First-principles data

Calculations on Nb2W2CN3 in Pm with r²SCAN yield a density of electronic states g(E) within roughly 0.2 eV on either side of the Fermi level of 0.249 states/eV per atom.

With PBEsol+D3, we obtain for Ag2CdPbS2Se2 in Fmm2 (+3.6% shear strain between [100] and [010]) a density of electronic states g(E) within roughly 0.2 eV on either side of the Fermi level of 0.166 states/eV per atom.

Calculations on Hf2AlN in R-3m with r²SCAN yield a density of electronic states g(E) within roughly 0.2 eV on either side of the Fermi level of 0.327 states/eV per atom, an average electron speed at the Fermi level of 5.494 10⁵ m/s, an orientationally averaged unscreened plasma frequency of 4.447 eV, a ħω_p,ab of 4.469 eV, an ω<sub>p</sub> ∥ c of 4.402 eV and an orientationally averaged ρλ figure of merit of 16.11 10⁻¹⁶ Ω m².

Calculations on CuPtZr<sub>4</sub> in #97 with HSE yield a density of electronic states g(E) within roughly 0.2 eV on either side of the Fermi level of 0.775 states/eV per atom.

Calculations on Pd<sub>2</sub>HfSi in #194 (with the lattice vectors of HfPd<sub>2</sub>Al) with r²SCAN yield a density of electronic states g(E) within roughly 0.2 eV on either side of the Fermi level of 0.612 states/eV per atom.

Calculations on GaCu<sub>4</sub>Lu in #65 with HSE yield a density of electronic states g(E) within roughly 0.2 eV on either side of the Fermi level of 0.380 states/eV per atom.

Calculations on Hf3LiAl2 in P4/mmm with LDA yield a density of electronic states g(E) within roughly 0.2 eV on either side of the Fermi level of 0.732 states/eV per atom.

With LDA, we obtain for Au<sub>6</sub>PdIn in #139 a density of electronic states g(E) within roughly 0.2 eV on either side of the Fermi level of 0.319 states/eV per atom.